{"formula": "Cu2GeSe4Sr", "sg": "Ama2", "xc": "HSE06", "calculated least direct gap [eV]": 1.85, "calculated band gap with spin-orbit coupling [eV]": 1.70}
{"formula": "BaIrMgO6", "sg": "P312", "xc": "r2SCAN", "calculated least direct gap [eV]": 0.20, "calculated band gap with spin-orbit coupling [eV]": 0.00}